First-principles data

With r²SCAN+rVV10, we obtain for Ca substituting for Ti (site 1 of 2) in BaTiO3 [C2221] (1 in 6) (remark: doubtful) a cell spin magnetic moment of 2 μB and a maximum local spin moment of 0.496 μB.

Calculations on the (110) surface plane of lanthanum silver oxide (La3AgO6) [P2/m] (12.7 Å thin film) with HSEsol (remark: doubtful: it includes the strain energy of another functional's geometry) yield an E_surf of 0.8 J m⁻².

Calculations on Ni2SnS4 [Fd-3m] with hybrid DFT (HSE06) yield a N(E) within ~0.4 eV of E_F of 0.603 states/eV per atom.

With hybrid DFT (HSE06), we obtain for the (100) surface plane of gamma-tellurium dioxide (6.4 Å thin film) an E_surf of 0.5 J m⁻².

With PBEsol+DMFT, we obtain for vanadium substituting for Mn (site 1 of 3) in MnGa intermetallic [R-3m] (1/13 substitution) a largest persistent d-electron local moment in the paramagnet of 2.768 μB and a largest instantaneous d-shell magnetic moment of 3.150 μB.

With hybrid DFT (HSE06), we obtain for Y substituting for La in lanthanum ruthenium silicide (LaRuSi2) [P21/m] (1/8 substitution) a N(E) within ~0.4 eV of E_F of 0.304 states/eV per atom.

Calculations on neutral Al on the Sc site in CaScPt2Al intermetallic [I-4m2] (relative to the pure elements, supercell of 25 atoms) with hybrid DFT (HSE06) (remark: doubtful: it includes the strain energy of another functional's geometry) yield a ΔE_f of 0.2 eV.

With DFT (PBEsol), we obtain for neutral S on the Au site in gold copper aluminum sulfide (AuCu2AlS4) [I-42m] (supercell size: 32 atoms) a N(E) within ~0.4 eV of E_F of 0.574 states/eV per atom.